Relaxed structures from a DFT study of interstitial B at the Si core of the Frank partial of vacancy type in SiC (P63mc)

They can include metastable forms and reference structures, such as a clean host or a free molecule. Learned potentials proposed many of the starting structures, and made any amorphous part.

The defect in the perfect supercell (BC384Si384, charge -1), relaxed in r2SCAN:
769
Lattice="15.992 -20.1532 0 15.992 20.1532 0 0 0 12.3107" pbc="T T T"
C 15.982 -18.272 0.014
Si 17.768 -17.637 0.009
C 17.765 -15.743 0.008
Si 15.992 -15.112 0.007
C 10.661 -13.227 0.002
C 15.992 -13.225 0.003
C 21.322 -13.229 0.002
Si 14.215 -12.593 0.002
Si 19.546 -12.597 0.002
Si 15.992 -10.076 -0.001
C 10.661 -8.189 0
C 15.991 -8.188 0
Si 7.108 -7.558 0.001
Si 12.438 -7.557 0
Si 17.768 -7.558 -0.001
C 7.107 -5.664 0.004
C 12.437 -5.663 0.002
C 17.767 -5.663 0
Si 5.331 -5.04 0.004
Si 10.661 -5.039 0.002
Si 15.99 -5.039 0.001
C 5.332 -3.151 0.004
C 10.662 -3.151 0.001
Si 3.557 -2.521 0.006
Si 8.886 -2.52 0.002
Si 14.215 -2.519 -0.001
C 30.142 -0.662 0.01
C 3.554 -0.627 0.006
C 8.887 -0.625 0
Si 5.333 -0.001 0.003
Si 10.664 -0.001 -0.001
Si 31.976 -0.004 0.041
C 5.332 1.886 0.005
C 10.663 1.887 0.001
Si 7.109 2.518 0.003
Si 12.439 2.518 -0.001
C 7.106 4.412 0.004
C 12.437 4.412 0.001
C 17.768 4.413 0
C 23.098 4.412 0.002
C 28.428 4.414 0.01
Si 5.329 5.036 0.005
Si 10.661 5.036 0.002
Si 15.991 5.037 0
Si 21.321 5.036 0
Si 26.65 5.038 0.005
C 10.661 6.925 -0.001
Si 8.884 7.555 0
Si 24.876 7.557 0
C 15.991 11.966 0
C 21.323 11.963 0
Si 17.77 12.591 0
C 17.772 14.484 0.004
C 16.015 16.988 0
B 28.891 -1.528 0.788
Si 13.325 -15.109 1.548
Si 18.657 -15.115 1.545
C 13.327 -13.223 1.542
C 18.657 -13.227 1.542
Si 11.549 -12.594 1.54
Si 16.881 -12.595 1.542
C 11.551 -10.7 1.537
C 16.881 -10.701 1.538
C 22.211 -10.704 1.536
Si 7.997 -10.078 1.537
Si 13.327 -10.076 1.538
Si 18.658 -10.078 1.538
C 7.996 -8.189 1.539
C 13.326 -8.188 1.539
C 18.656 -8.189 1.538
C 23.984 -8.193 1.535
Si 9.773 -7.558 1.539
Si 15.103 -7.557 1.539
Si 20.432 -7.559 1.537
Si 25.76 -7.567 1.536
C 9.772 -5.664 1.542
C 15.102 -5.663 1.54
C 20.431 -5.665 1.538
C 25.756 -5.675 1.541
Si 7.996 -5.04 1.542
Si 13.325 -5.039 1.54
Si 18.654 -5.04 1.538
Si 23.979 -5.045 1.538
C 2.668 -3.152 1.545
C 7.998 -3.151 1.541
C 13.327 -3.151 1.539
C 18.655 -3.151 1.536
C 23.976 -3.155 1.537
Si 27.411 -2.611 1.505
Si 6.222 -2.52 1.542
Si 11.55 -2.52 1.54
Si 16.879 -2.52 1.537
Si 22.202 -2.52 1.536
C 27.596 -0.656 1.473
C 6.222 -0.626 1.541
C 11.552 -0.625 1.538
C 16.882 -0.625 1.535
C 22.218 -0.626 1.532
Si 2.676 -0.001 1.547
Si 7.999 -0.001 1.54
Si 13.328 -0.001 1.536
Si 18.659 -0.001 1.534
Si 23.998 -0.002 1.525
C 2.667 1.887 1.547
C 7.998 1.887 1.541
C 13.327 1.887 1.538
C 18.657 1.888 1.535
C 23.99 1.885 1.533
Si 4.445 2.517 1.544
Si 9.774 2.518 1.54
Si 15.104 2.518 1.537
Si 20.434 2.518 1.535
Si 25.765 2.513 1.536
C 4.44 4.412 1.545
C 9.772 4.413 1.541
C 15.102 4.413 1.539
C 20.432 4.412 1.539
C 25.764 4.41 1.545
Si 7.995 5.036 1.542
Si 13.326 5.036 1.54
Si 18.656 5.037 1.538
Si 23.986 5.036 1.54
C 7.996 6.925 1.539
C 13.326 6.925 1.538
C 18.657 6.926 1.537
C 23.988 6.925 1.538
Si 6.219 7.555 1.54
Si 11.55 7.556 1.537
Si 16.88 7.557 1.537
Si 22.211 7.556 1.537
C 11.551 9.451 1.534
C 16.881 9.452 1.534
C 22.213 9.451 1.536
Si 7.996 10.072 1.535
Si 13.327 10.075 1.533
Si 18.659 10.075 1.536
C 13.325 11.969 1.533
C 18.658 11.964 1.539
Si 15.097 12.603 1.536
Si 20.435 12.593 1.539
C 15.089 14.516 1.538
C 20.433 14.489 1.543
Si 13.31 15.135 1.519
Si 18.658 15.112 1.544
Si 15.128 -17.612 1.555
C 15.104 -15.729 1.551
C 29.332 -3.034 1.562
C 0.893 -0.628 1.56
C 29.324 1.937 1.556
Si 16.889 17.633 1.553
Si 29.421 0.117 1.682
C 16.005 -18.253 3.092
Si 17.78 -17.626 3.088
C 17.77 -15.735 3.087
Si 15.994 -15.108 3.09
C 10.66 -13.224 3.079
C 15.993 -13.223 3.083
C 21.322 -13.228 3.08
Si 14.216 -12.592 3.081
Si 19.546 -12.596 3.08
C 8.885 -10.701 3.075
C 14.216 -10.699 3.076
C 19.546 -10.702 3.076
Si 10.662 -10.076 3.076
Si 15.993 -10.076 3.077
Si 21.323 -10.079 3.075
C 10.661 -8.188 3.078
C 15.991 -8.188 3.077
C 21.321 -8.191 3.075
Si 7.108 -7.558 3.078
Si 12.438 -7.557 3.078
Si 17.768 -7.558 3.077
Si 23.096 -7.562 3.075
C 7.107 -5.664 3.081
C 12.437 -5.663 3.079
C 17.766 -5.664 3.078
C 23.094 -5.667 3.078
Si 26.64 -5.057 3.083
Si 5.332 -5.04 3.082
Si 10.661 -5.039 3.08
Si 15.99 -5.039 3.078
Si 21.318 -5.041 3.077
C 5.334 -3.152 3.082
C 10.662 -3.151 3.079
C 15.991 -3.151 3.076
C 21.318 -3.152 3.075
C 26.638 -3.166 3.093
Si 3.56 -2.52 3.084
Si 8.886 -2.52 3.08
Si 14.215 -2.519 3.077
Si 19.543 -2.52 3.075
Si 24.861 -2.523 3.076
C 3.561 -0.626 3.084
C 8.887 -0.625 3.078
C 14.216 -0.625 3.075
C 19.549 -0.625 3.071
C 24.911 -0.63 3.055
Si 0.04 0.019 3.115
Si 5.337 0 3.081
Si 10.664 -0.001 3.077
Si 15.993 -0.001 3.074
Si 21.326 -0.001 3.07
Si 26.692 -0.003 3.082
C 5.334 1.888 3.083
C 10.662 1.887 3.078
C 15.992 1.888 3.075
C 21.323 1.887 3.072
C 26.666 1.882 3.07
Si 7.11 2.518 3.081
Si 12.439 2.518 3.077
Si 17.769 2.518 3.074
Si 23.099 2.517 3.072
Si 28.424 2.547 3.106
C 7.107 4.413 3.081
C 12.437 4.413 3.079
C 17.767 4.413 3.078
C 23.098 4.412 3.079
C 28.427 4.428 3.091
Si 5.33 5.037 3.083
Si 10.661 5.036 3.079
Si 15.991 5.037 3.077
Si 21.321 5.036 3.077
Si 26.648 5.043 3.084
C 10.661 6.925 3.077
C 15.991 6.926 3.075
C 21.323 6.925 3.076
Si 8.885 7.556 3.077
Si 14.215 7.557 3.075
Si 19.546 7.556 3.076
Si 24.875 7.559 3.077
C 8.886 9.451 3.074
C 14.216 9.453 3.071
C 19.547 9.451 3.074
Si 10.663 10.075 3.073
Si 15.992 10.079 3.072
Si 21.324 10.075 3.075
C 10.663 11.966 3.074
C 15.989 11.971 3.072
C 21.323 11.964 3.077
Si 12.438 12.603 3.07
Si 17.768 12.596 3.077
C 12.436 14.512 3.067
C 17.765 14.492 3.081
Si 15.99 15.121 3.084
C 16.008 17.01 3.094
Si 14.248 17.652 3.131
C 30.259 -0.603 3.151
Si 15.111 -17.628 4.631
C 15.102 -15.735 4.628
Si 13.326 -15.107 4.629
Si 18.659 -15.113 4.625
C 13.327 -13.222 4.621
C 18.658 -13.225 4.62
Si 11.549 -12.594 4.618
Si 16.881 -12.593 4.621
C 11.551 -10.7 4.615
C 16.881 -10.7 4.616
C 22.211 -10.703 4.614
Si 7.997 -10.078 4.614
Si 13.328 -10.076 4.616
Si 18.658 -10.077 4.615
C 7.996 -8.189 4.617
C 13.326 -8.188 4.617
C 18.656 -8.189 4.615
C 23.986 -8.192 4.613
Si 9.773 -7.558 4.617
Si 15.103 -7.558 4.617
Si 20.432 -7.559 4.615
Si 25.763 -7.564 4.616
C 9.772 -5.663 4.619
C 15.101 -5.663 4.618
C 20.43 -5.665 4.616
C 25.759 -5.67 4.62
Si 7.996 -5.04 4.62
Si 13.325 -5.039 4.618
Si 18.654 -5.04 4.616
Si 23.982 -5.044 4.617
C 2.676 -3.152 4.625
C 7.999 -3.151 4.619
C 13.326 -3.151 4.616
C 18.655 -3.151 4.614
C 23.984 -3.154 4.615
C 29.323 -3.147 4.63
Si 6.223 -2.52 4.62
Si 11.55 -2.52 4.617
Si 16.879 -2.52 4.614
Si 22.208 -2.521 4.612
Si 27.55 -2.521 4.625
C 0.915 -0.622 4.64
C 6.224 -0.625 4.62
C 11.551 -0.625 4.615
C 16.882 -0.625 4.612
C 22.223 -0.626 4.603
C 27.566 -0.627 4.614
Si 2.685 0.002 4.63
Si 8 -0.001 4.618
Si 13.328 -0.001 4.614
Si 18.659 -0.001 4.61
Si 24.003 -0.002 4.602
C 2.674 1.89 4.626
C 7.998 1.887 4.619
C 13.327 1.887 4.615
C 18.657 1.888 4.612
C 23.992 1.886 4.609
C 29.322 1.9 4.63
Si 4.449 2.52 4.624
Si 9.774 2.518 4.618
Si 15.103 2.518 4.614
Si 20.434 2.517 4.612
Si 25.768 2.515 4.615
C 4.443 4.414 4.623
C 9.772 4.413 4.619
C 15.102 4.413 4.616
C 20.433 4.412 4.616
C 25.763 4.411 4.62
Si 7.995 5.036 4.62
Si 13.325 5.037 4.617
Si 18.656 5.037 4.616
Si 23.986 5.036 4.618
C 7.996 6.925 4.617
C 13.326 6.926 4.614
C 18.657 6.926 4.615
C 23.988 6.926 4.616
Si 6.219 7.556 4.618
Si 11.55 7.556 4.615
Si 16.88 7.558 4.613
Si 22.211 7.556 4.615
C 11.552 9.451 4.611
C 16.881 9.454 4.61
C 22.212 9.451 4.613
Si 7.996 10.073 4.613
Si 13.328 10.077 4.61
Si 18.659 10.075 4.612
C 13.326 11.969 4.608
C 18.657 11.965 4.614
Si 15.103 12.596 4.614
Si 20.435 12.594 4.616
C 15.101 14.493 4.619
C 20.434 14.489 4.62
Si 13.327 15.118 4.617
Si 18.659 15.113 4.621
Si 16.899 17.638 4.631
Si 29.337 0.018 4.66
C 19.549 -0.625 6.147
C 24.882 -0.628 6.143
Si 21.326 -0.001 6.145
C 21.323 1.887 6.149
Si 23.099 2.518 6.15
C 14.216 9.451 6.148
Si 15.992 10.075 6.149
Si 12.436 12.593 6.149
C 12.434 14.487 6.149
C 15.998 -18.262 6.167
Si 17.774 -17.631 6.165
C 17.769 -15.738 6.164
Si 15.992 -15.113 6.166
C 10.66 -13.226 6.156
C 15.992 -13.225 6.16
C 21.323 -13.228 6.158
Si 14.216 -12.592 6.159
Si 19.547 -12.596 6.159
C 8.885 -10.701 6.153
C 14.216 -10.699 6.155
C 19.546 -10.702 6.154
Si 10.662 -10.077 6.154
Si 15.992 -10.076 6.155
Si 21.323 -10.079 6.153
C 10.661 -8.189 6.156
C 15.991 -8.188 6.155
C 21.321 -8.191 6.153
Si 7.108 -7.558 6.156
Si 12.438 -7.557 6.156
Si 17.767 -7.558 6.154
Si 23.097 -7.56 6.153
C 7.107 -5.664 6.159
C 12.437 -5.663 6.157
C 17.766 -5.664 6.155
C 23.095 -5.666 6.155
Si 5.332 -5.04 6.159
Si 10.661 -5.039 6.158
Si 15.99 -5.039 6.156
Si 21.319 -5.04 6.154
Si 26.649 -5.041 6.156
C 5.337 -3.152 6.16
C 10.662 -3.151 6.157
C 15.99 -3.151 6.154
C 21.321 -3.152 6.151
C 26.653 -3.153 6.155
Si 3.564 -2.52 6.162
Si 8.886 -2.52 6.158
Si 14.215 -2.519 6.154
Si 19.544 -2.52 6.152
Si 24.876 -2.523 6.152
C 3.565 -0.625 6.166
C 8.887 -0.625 6.157
C 14.216 -0.625 6.152
C 30.221 -0.624 6.175
Si 0.011 0.005 6.171
Si 5.339 0 6.162
Si 10.664 -0.001 6.155
Si 15.993 -0.001 6.151
Si 26.655 0 6.151
C 5.335 1.888 6.162
C 10.663 1.887 6.156
C 15.992 1.888 6.152
C 26.655 1.887 6.153
Si 7.111 2.518 6.159
Si 12.439 2.518 6.155
Si 17.769 2.518 6.152
Si 28.427 2.527 6.166
C 7.107 4.413 6.159
C 12.438 4.412 6.156
C 17.767 4.413 6.155
C 23.098 4.412 6.156
C 28.428 4.419 6.166
Si 5.331 5.037 6.161
Si 10.661 5.036 6.157
Si 15.991 5.037 6.155
Si 21.321 5.037 6.155
Si 26.65 5.039 6.16
C 10.661 6.925 6.154
C 15.992 6.926 6.153
C 21.322 6.925 6.154
Si 8.884 7.555 6.155
Si 14.215 7.556 6.152
Si 19.546 7.556 6.153
Si 24.876 7.557 6.155
C 8.885 9.449 6.152
C 19.546 9.451 6.151
Si 10.662 10.073 6.152
Si 21.323 10.075 6.152
C 10.661 11.961 6.152
C 15.992 11.964 6.151
C 21.323 11.963 6.155
Si 17.769 12.595 6.155
C 17.768 14.49 6.159
Si 15.993 15.115 6.159
C 15.997 17.005 6.161
Si 14.219 17.636 6.164
Si 15.105 -17.633 7.704
C 15.101 -15.739 7.705
Si 13.325 -15.112 7.703
Si 18.657 -15.116 7.702
C 13.327 -13.224 7.698
C 18.657 -13.227 7.698
Si 11.549 -12.595 7.695
Si 16.881 -12.596 7.698
C 11.551 -10.701 7.692
C 16.881 -10.701 7.694
C 22.212 -10.703 7.692
Si 7.997 -10.078 7.692
Si 13.327 -10.076 7.693
Si 18.657 -10.078 7.693
C 7.996 -8.189 7.694
C 13.326 -8.188 7.694
C 18.656 -8.19 7.693
C 23.987 -8.191 7.69
Si 9.773 -7.559 7.695
Si 15.102 -7.557 7.694
Si 20.432 -7.559 7.692
Si 25.763 -7.561 7.691
C 9.772 -5.664 7.697
C 15.101 -5.663 7.695
C 20.429 -5.665 7.692
C 25.761 -5.665 7.694
Si 7.996 -5.04 7.697
Si 13.325 -5.039 7.696
Si 18.653 -5.04 7.693
Si 23.984 -5.041 7.692
C 2.672 -3.152 7.698
C 7.999 -3.151 7.697
C 13.326 -3.151 7.694
C 18.654 -3.151 7.69
C 23.988 -3.153 7.691
C 29.316 -3.157 7.683
Si 6.224 -2.52 7.698
Si 11.55 -2.52 7.695
Si 16.878 -2.52 7.691
Si 22.21 -2.521 7.689
Si 27.539 -2.522 7.703
C 0.897 -0.625 7.708
C 6.223 -0.626 7.7
C 11.552 -0.625 7.693
C 16.881 -0.625 7.689
C 22.212 -0.626 7.683
C 27.546 -0.626 7.683
Si 2.672 0 7.703
Si 7.999 -0.001 7.697
Si 13.328 -0.001 7.692
Si 18.659 -0.001 7.687
Si 23.988 -0.001 7.682
Si 29.32 0.001 7.697
C 2.669 1.888 7.702
C 7.998 1.887 7.697
C 13.328 1.887 7.693
C 18.657 1.887 7.689
C 23.986 1.887 7.687
C 29.319 1.889 7.702
Si 4.445 2.518 7.7
Si 9.774 2.518 7.696
Si 15.104 2.518 7.692
Si 20.434 2.518 7.689
Si 25.762 2.519 7.69
C 4.441 4.412 7.701
C 9.772 4.412 7.697
C 15.103 4.413 7.694
C 20.433 4.412 7.694
C 25.762 4.414 7.697
Si 7.995 5.036 7.697
Si 13.326 5.036 7.695
Si 18.656 5.036 7.693
Si 23.985 5.037 7.695
C 7.996 6.924 7.695
C 13.327 6.925 7.692
C 18.657 6.925 7.692
C 23.987 6.926 7.693
Si 6.219 7.556 7.696
Si 11.55 7.554 7.692
Si 16.881 7.556 7.691
Si 22.21 7.556 7.693
C 11.551 9.447 7.689
C 16.881 9.451 7.688
C 22.212 9.451 7.691
Si 7.997 10.073 7.691
Si 13.328 10.071 7.687
Si 18.659 10.074 7.69
C 13.327 11.959 7.686
C 18.658 11.963 7.692
Si 15.103 12.591 7.691
Si 20.435 12.593 7.694
C 15.101 14.487 7.695
C 20.434 14.489 7.698
Si 13.322 15.107 7.688
Si 18.659 15.113 7.697
Si 16.892 17.634 7.697
C 15.992 -18.268 9.243
Si 17.769 -17.635 9.24
C 17.766 -15.741 9.241
Si 15.99 -15.116 9.242
C 10.66 -13.227 9.234
C 15.991 -13.228 9.238
C 21.322 -13.229 9.235
Si 14.215 -12.594 9.236
Si 19.546 -12.597 9.236
C 8.885 -10.702 9.231
C 14.216 -10.701 9.232
C 19.546 -10.703 9.232
Si 10.662 -10.077 9.232
Si 15.992 -10.076 9.232
Si 21.322 -10.079 9.231
C 10.661 -8.189 9.233
C 15.991 -8.189 9.233
C 21.32 -8.191 9.23
Si 7.108 -7.559 9.233
Si 12.438 -7.557 9.233
Si 17.767 -7.558 9.232
Si 23.095 -7.562 9.228
C 7.107 -5.664 9.236
C 12.437 -5.663 9.235
C 17.766 -5.664 9.233
C 23.092 -5.668 9.228
Si 5.332 -5.04 9.236
Si 10.661 -5.039 9.236
Si 15.99 -5.039 9.233
Si 21.317 -5.041 9.229
Si 26.649 -5.034 9.233
C 5.334 -3.151 9.237
C 10.662 -3.151 9.235
C 15.991 -3.151 9.231
C 21.315 -3.152 9.225
Si 3.559 -2.52 9.237
Si 8.887 -2.52 9.236
Si 14.215 -2.519 9.232
Si 19.541 -2.52 9.227
Si 24.882 -2.523 9.23
C 3.551 -0.626 9.244
C 8.887 -0.625 9.235
C 14.217 -0.625 9.23
C 19.545 -0.625 9.225
C 24.872 -0.627 9.219
C 30.208 -0.636 9.225
Si 5.331 -0.001 9.239
Si 10.664 -0.001 9.233
Si 15.994 -0.001 9.229
Si 21.32 -0.001 9.223
Si 26.642 0.001 9.21
Si 31.98 -0.001 9.244
C 5.332 1.887 9.239
C 10.663 1.887 9.234
C 15.992 1.887 9.23
C 21.321 1.887 9.227
C 26.65 1.89 9.227
Si 7.109 2.517 9.237
Si 12.44 2.518 9.233
Si 17.769 2.518 9.229
Si 23.097 2.518 9.227
Si 28.424 2.524 9.236
C 7.106 4.412 9.237
C 12.438 4.412 9.234
C 17.768 4.413 9.233
C 23.098 4.413 9.234
C 28.427 4.416 9.241
Si 5.33 5.036 9.239
Si 10.661 5.036 9.235
Si 15.991 5.037 9.233
Si 21.321 5.036 9.233
Si 26.65 5.038 9.237
C 10.661 6.924 9.232
C 15.992 6.926 9.231
C 21.322 6.925 9.232
Si 8.884 7.554 9.233
Si 14.215 7.555 9.231
Si 19.545 7.556 9.231
Si 24.876 7.557 9.232
C 8.884 9.447 9.229
C 14.216 9.45 9.227
C 19.547 9.45 9.229
Si 10.66 10.068 9.227
Si 15.993 10.072 9.228
Si 21.323 10.075 9.23
C 10.658 11.954 9.226
C 15.993 11.96 9.229
C 21.323 11.963 9.232
Si 12.432 12.583 9.223
Si 17.77 12.592 9.232
C 12.427 14.471 9.218
C 17.769 14.487 9.236
Si 15.993 15.109 9.231
C 16.001 16.999 9.231
Si 14.223 17.621 9.2
C 26.663 -3.145 9.253
C 29.329 -3.205 10.705
C 27.534 -0.616 10.743
Si 29.302 0.007 10.739
Si 13.323 15.078 10.741
Si 15.103 -17.64 10.779
C 15.101 -15.743 10.783
Si 13.325 -15.114 10.779
Si 18.655 -15.117 10.779
C 13.327 -13.226 10.775
C 18.657 -13.228 10.775
Si 11.549 -12.596 10.773
Si 16.88 -12.595 10.774
C 11.551 -10.702 10.77
C 16.881 -10.701 10.771
C 22.21 -10.705 10.77
Si 7.997 -10.078 10.77
Si 13.327 -10.076 10.771
Si 18.658 -10.078 10.77
C 7.996 -8.189 10.772
C 13.326 -8.188 10.772
C 18.656 -8.189 10.771
C 23.983 -8.195 10.767
Si 9.773 -7.558 10.773
Si 15.102 -7.558 10.772
Si 20.432 -7.559 10.77
Si 25.759 -7.569 10.762
C 9.772 -5.664 10.775
C 15.102 -5.663 10.773
C 20.43 -5.665 10.771
C 25.751 -5.68 10.759
Si 7.995 -5.04 10.775
Si 13.325 -5.039 10.773
Si 18.654 -5.04 10.771
Si 23.977 -5.046 10.765
C 2.671 -3.153 10.776
C 7.997 -3.151 10.775
C 13.327 -3.151 10.772
C 18.655 -3.151 10.768
C 23.969 -3.157 10.756
Si 6.222 -2.52 10.776
Si 11.55 -2.52 10.773
Si 16.879 -2.519 10.77
Si 22.2 -2.521 10.761
Si 27.577 -2.506 10.83
C 0.868 -0.63 10.797
C 6.221 -0.626 10.775
C 11.552 -0.625 10.771
C 16.882 -0.625 10.768
C 22.206 -0.626 10.76
Si 2.66 -0.002 10.784
Si 7.999 -0.002 10.773
Si 13.329 -0.001 10.77
Si 18.659 -0.001 10.766
Si 23.981 -0.002 10.754
C 2.663 1.885 10.78
C 7.997 1.887 10.774
C 13.328 1.887 10.771
C 18.657 1.887 10.768
C 23.986 1.887 10.765
C 29.318 1.887 10.777
Si 4.442 2.516 10.778
Si 9.774 2.518 10.773
Si 15.104 2.518 10.77
Si 20.434 2.517 10.767
Si 25.763 2.52 10.765
C 4.44 4.411 10.778
C 9.772 4.412 10.774
C 15.103 4.413 10.772
C 20.433 4.412 10.772
C 25.762 4.413 10.776
Si 7.995 5.035 10.775
Si 13.326 5.036 10.772
Si 18.656 5.036 10.772
Si 23.985 5.037 10.773
C 7.995 6.924 10.773
C 13.327 6.925 10.771
C 18.657 6.925 10.77
C 23.987 6.926 10.771
Si 6.218 7.555 10.773
Si 11.55 7.554 10.77
Si 16.88 7.556 10.77
Si 22.21 7.557 10.77
C 11.551 9.449 10.767
C 16.881 9.452 10.768
C 22.212 9.451 10.769
Si 7.994 10.071 10.768
Si 13.327 10.072 10.767
Si 18.659 10.073 10.768
C 13.325 11.962 10.766
C 18.658 11.962 10.771
Si 15.105 12.585 10.767
Si 20.435 12.593 10.772
C 15.105 14.478 10.771
C 20.434 14.488 10.775
Si 18.66 15.11 10.774
Si 16.894 17.631 10.765
Si 14.252 17.538 12.178
C 8.885 -10.702 12.308
C 14.216 -10.7 12.309
C 19.546 -10.702 12.309
Si 10.662 -10.077 12.309
Si 21.322 -10.079 12.308
C 21.32 -8.191 12.308
Si 23.096 -7.562 12.307
C 23.094 -5.667 12.309
Si 26.623 -5.071 12.295
Si 21.318 -5.04 12.309
C 15.991 -3.151 12.309
C 21.318 -3.151 12.306
C 26.588 -3.199 12.286
Si 19.543 -2.52 12.307
Si 24.838 -2.531 12.293
C 14.217 -0.625 12.308
C 19.547 -0.625 12.305
C 24.868 -0.635 12.29
Si 15.993 -0.001 12.307
Si 21.324 -0.001 12.303
Si 26.634 0.008 12.268
C 15.992 1.887 12.308
C 21.323 1.887 12.306
C 26.652 1.887 12.307
Si 17.769 2.518 12.308
Si 23.098 2.518 12.306
Si 28.421 2.525 12.305
C 15.992 6.926 12.309
C 21.322 6.925 12.309
Si 14.215 7.556 12.309
Si 19.546 7.556 12.309
C 8.885 9.449 12.307
C 14.216 9.451 12.306
C 19.547 9.451 12.307
Si 10.662 10.073 12.306
Si 15.992 10.075 12.307
Si 21.323 10.075 12.308
C 10.659 11.963 12.305
Si 12.434 12.593 12.305
C 12.427 14.497 12.298
Si 16 15.096 12.308
